{"compound": "hexagonal Ga2SrBa3Sb2O12", "space_group": "P63mc", "method": "evGW0", "calculated energy band gap [eV]": 4.04}
{"compound": "orthorhombic BiAg2F5", "space_group": "Pnma", "method": "hybrid DFT (HSE06)", "calculated energy band gap [eV]": 4.38}